* Bi2InTe4Cl (C2/m): DFT (r2SCAN) (remark: doubtful) hole mass (harmonic mean over directions) 0.405 m_e
* monoclinic Cs3K3Br2ClI3 (#8): DFT (PBEsol) (remark: doubtful) hole mass (harmonic mean over directions) 1.458 m_e
* monoclinic ordered Cs0.5K0.5BiO2 (#5): TASK hole mass (harmonic mean over directions) 2.095 m_e
* Mo5S6Se4 (Cm): r²SCAN+D3(BJ) hole mass (harmonic mean over directions) 0.807 m_e
* monoclinic ordered Ga0.5Al0.5Sb (#11): DFT (r2SCAN) hole mass (harmonic mean over directions) 0.200 m_e
* monoclinic ordered Sc0.25In0.25Al0.5N (#8): HSE12s hole mass (harmonic mean over directions) 0.616 m_e, shear modulus (Hill average) 153.0 GPa, Young's modulus (Hill average) 376.5 GPa, Poisson's ratio (Hill average) 0.231, longitudinal speed of sound in a polycrystal 8.854 km/s, transverse speed of sound in a polycrystal 5.239 km/s
* tetragonal NaAg2Cl3 (#139): DFT (PBEsol) hole mass (harmonic mean over directions) 0.701 m_e, shear modulus (Hill average) 11.38 GPa, Young's modulus (Hill average) 31.48 GPa, elastic constant C11 56.84 GPa, elastic constant C12 41.52 GPa
* rhombohedral NaAgPbCdCl6 (#146): PBEsol+D3(BJ) (remark: doubtful) hole mass (harmonic mean over directions) 4.680 m_e